{"compound": "bixbyite In2O3", "space_group": "Ia-3", "system": "Ga on In's site next to Zn on In's site, charge 0, spin 1/2, on the In site with 6 O at a mean 2.18 Å and the In site with 6 O at a mean 2.19 Å, about C1 symmetry, nucleus: Zn with 5 O at 2.00 to 2.30 Å, part of the defect, 2.66 Å from the atom with the most spin", "method": "r2SCAN on HSE06 geometries", "remark": "a lower, rearranged state exists; the isotropic part lacks core polarization", "isotropic hyperfine coupling constant of ⁶⁷Zn [MHz]": -18.6, "⁶⁷Zn anisotropic hyperfine constant b (A∥ = a + 2b) [MHz]": 2.09}
{"compound": "*CH3OH → *CH2OH + *H on PF3*-precovered Mo(110), 3.6 PF3* nm⁻²", "system": "1.12 nm² cell", "method": "harmonic transition-state theory on r2SCAN+rVV10//rev-vdW-DF2", "remark": "the same calculation in rev-vdW-DF2 missed its lab check on clean surfaces' barriers", "log10 k_f(200 °C) in s⁻¹": 5.1, "log10 k_f(300 °C) in s⁻¹": 6.4, "log10 k_f(400 °C) in s⁻¹": 7.3, "log10 of the backward rate constant in site⁻¹ s⁻¹ at 300 °C and unit coverages": 1.5}